First-principles data

1. CrMn3 (space group P-4m2): r2SCAN meta-GGA Fermi-level DOS projected onto Cr 3d orbitals (per eV per Cr atom) 0.39, Fermi-level DOS projected onto Mn 3d orbitals (per eV per Mn atom) 0.34
2. Mg$_2$Ag$_3$Zn$_2$ (space group C2/m): r2SCAN meta-GGA Fermi-level DOS projected onto Ag 4d orbitals (per eV per Ag atom) 0.030, Fermi-level DOS projected onto Zn 3d orbitals (per eV per Zn atom) 0.005
3. Mg$_8$RhAg$_2$ (space group C2/m): r2SCAN meta-GGA Fermi-level DOS projected onto Rh 4d orbitals (per eV per Rh atom) 0.40, Fermi-level DOS projected onto Ag 4d orbitals (per eV per Ag atom) 0.021
4. HfRhIrGa (space group I-4m2): r2SCAN meta-GGA Fermi-level DOS projected onto Hf 5d orbitals (per eV per Hf atom) 0.22, Fermi-level DOS projected onto Rh 4d orbitals (per eV per Rh atom) 0.21, Fermi-level DOS projected onto Ir 5d orbitals (per eV per Ir atom) 0.16, Fermi-level DOS projected onto Ga 4s orbitals (per eV per Ga atom) 0.019, Fermi-level DOS projected onto Ga 4p orbitals (per eV per Ga atom) 0.15
5. Mg$_6$Sn$_2$N (space group Fm$\bar{3}$m): r2SCAN meta-GGA Fermi-level DOS projected onto Sn 5s orbitals (per eV per Sn atom) 0.009, Fermi-level DOS projected onto Sn 5p orbitals (per eV per Sn atom) 1.01, Fermi-level DOS projected onto N 2p orbitals (per eV per N atom) 0.17
6. YB (space group P4/mmm): r2SCAN meta-GGA Fermi-level DOS projected onto Y 4d orbitals (per eV per Y atom) 0.47, Fermi-level DOS projected onto B 2p orbitals (per eV per B atom) 0.15
7. ZnSn$_2$As$_3$ (space group Cc): r2SCAN+rVV10 Fermi-level DOS projected onto Zn 3d orbitals (per eV per Zn atom) 0.007, Fermi-level DOS projected onto Sn 5s orbitals (per eV per Sn atom) 0.20, Fermi-level DOS projected onto Sn 5p orbitals (per eV per Sn atom) 0.23, Fermi-level DOS projected onto As 4s orbitals (per eV per As atom) 0.055, Fermi-level DOS projected onto As 4p orbitals (per eV per As atom) 0.29
8. Pd6Pt2Bi (space group C2/m): r2SCAN meta-GGA Fermi-level DOS projected onto Pd 4d orbitals (per eV per Pd atom) 0.88, Fermi-level DOS projected onto Pt 5d orbitals (per eV per Pt atom) 1.27, Fermi-level DOS projected onto Bi 6s orbitals (per eV per Bi atom) 0.12, Fermi-level DOS projected onto Bi 6p orbitals (per eV per Bi atom) 0.24
9. Mg$_8$Pd$_2$Pt (space group Immm): r2SCAN meta-GGA Fermi-level DOS projected onto Pd 4d orbitals (per eV per Pd atom) 0.086, Fermi-level DOS projected onto Pt 5d orbitals (per eV per Pt atom) 0.14
10. VCoRhCu (space group F-43m): r2SCAN meta-GGA Fermi-level DOS projected onto V 3d orbitals (per eV per V atom) 0.57, Fermi-level DOS projected onto Co 3d orbitals (per eV per Co atom) 0.46, Fermi-level DOS projected onto Rh 4d orbitals (per eV per Rh atom) 0.29, Fermi-level DOS projected onto Cu 3d orbitals (per eV per Cu atom) 0.13
11. Ca$_2$IrZn$_2$ (space group C2/m): r2SCAN meta-GGA Fermi-level DOS projected onto Ca 3d orbitals (per eV per Ca atom) 0.36, Fermi-level DOS projected onto Ir 5d orbitals (per eV per Ir atom) 0.36, Fermi-level DOS projected onto Zn 3d orbitals (per eV per Zn atom) 0.008
12. CaBe$_2$Ge$_2$ (space group P4/nmm): r2SCAN meta-GGA Fermi-level DOS projected onto Ca 3d orbitals (per eV per Ca atom) 0.082, Fermi-level DOS projected onto Ge 4s orbitals (per eV per Ge atom) 0.031, Fermi-level DOS projected onto Ge 4p orbitals (per eV per Ge atom) 0.19
13. Nb$_{12}$PdGa$_3$ (space group Pmmm): r2SCAN meta-GGA Fermi-level DOS projected onto Nb 4d orbitals (per eV per Nb atom) 1.44, Fermi-level DOS projected onto Pd 4d orbitals (per eV per Pd atom) 0.55, Fermi-level DOS projected onto Ga 4s orbitals (per eV per Ga atom) 0.042, Fermi-level DOS projected onto Ga 4p orbitals (per eV per Ga atom) 0.35
14. Ni2Pt (space group Cmcm): r2SCAN meta-GGA Fermi-level DOS projected onto Ni 3d orbitals (per eV per Ni atom) 1.29, Fermi-level DOS projected onto Pt 5d orbitals (per eV per Pt atom) 0.49
15. Ba$_2$Sr$_3$Al$_9$ (space group R$\bar{3}$m): r2SCAN meta-GGA Fermi-level DOS projected onto Ba 5d orbitals (per eV per Ba atom) 0.62, Fermi-level DOS projected onto Sr 4d orbitals (per eV per Sr atom) 0.46, Fermi-level DOS projected onto Al 3p orbitals (per eV per Al atom) 0.40
16. SrCuZnGa2 (space group I-4m2): r2SCAN meta-GGA Fermi-level DOS projected onto Sr 4d orbitals (per eV per Sr atom) 0.53, Fermi-level DOS projected onto Cu 3d orbitals (per eV per Cu atom) 0.13, Fermi-level DOS projected onto Zn 3d orbitals (per eV per Zn atom) 0.016, Fermi-level DOS projected onto Ga 4s orbitals (per eV per Ga atom) 0.048, Fermi-level DOS projected onto Ga 4p orbitals (per eV per Ga atom) 0.58